DFT results

At the HSE06+BSE level, zirconium orthogermanate (ZrGeO4) (space group #88) shows an exciton binding energy (lowest direct state) of 0.499 eV, an energy of the lowest optically active exciton of 5.452 eV and a n(589 nm) with excitonic effects of 2.189. According to HSE06+BSE, the (010) surface plane of orthorhombic silver gallium disulfide (4.0 Å slab) has an exciton binding energy (lowest direct state) of 1.370 eV and an energy of the lowest optically active exciton of 2.191 eV. At the G0W0+BSE level, TeSe3O8 (space group #6) shows an exciton binding energy (lowest direct state) of 0.704 eV, an energy of the lowest optically active exciton of 4.473 eV, an optical absorption threshold at 10 per micron of 4.329 eV, a reflectivity R(λ = 589 nm) of 13.33 % and a refractive index at 589 nm of 2.150. At the HSE06+BSE level, the (11-20) surface plane of HgSnS (space group #156) (3.9 Å slab) shows an exciton binding energy (lowest direct state) of 0.675 eV and an energy of the lowest optically active exciton of 1.264 eV. According to HSE06+BSE, ScAsO3 (space group #160) has an exciton binding energy (lowest direct state) of 0.725 eV, an energy of the lowest optically active exciton of 5.036 eV and a n(589 nm) with excitonic effects of 2.064. At the HSE06+BSE level, the (110) surface plane of Ga2SiSe (space group #122) (4.0 Å slab) shows an exciton binding energy (lowest direct state) of 0.694 eV and an energy of the lowest optically active exciton of 1.378 eV. At the HSE06+BSE level, MgAl2HfO6 (space group #146) shows an exciton binding energy (lowest direct state) of 0.830 eV, an energy of the lowest optically active exciton of 6.250 eV and a n(589 nm) with excitonic effects of 1.946. According to HSE06+BSE, arsenious oxide (As2O3) (space group #5) has an exciton binding energy (lowest direct state) of 0.943 eV, an energy of the lowest optically active exciton of 4.056 eV and a n(589 nm) with excitonic effects of 2.141. In the lab, As2O3 (arsenolite, Fd-3m) shows a refractive index of 1.75 (cubic, isotropic). According to HSE06+BSE, a sheet of MoSeTe (space group Pnnm) (1 layer) has an exciton binding energy (lowest direct state) of 0.446 eV and an energy of the lowest optically active exciton of 1.391 eV. According to HSE06+BSE, the (11-20) surface plane of potassium sulfhydrate (KHS) (space group #160) (4.9 Å slab) has an exciton binding energy (lowest direct state) of 2.089 eV and an energy of the lowest optically active exciton of 2.104 eV. At the HSE06+BSE level, calcium fluoride hydride (CaHF) (space group #216) shows an exciton binding energy (lowest direct state) of 1.885 eV, an energy of the lowest optically active exciton of 4.708 eV, an optical absorption threshold at 10 per micron of 4.493 eV, a reflectivity R(λ = 589 nm) of 7.919 % and a refractive index at 589 nm of 1.783.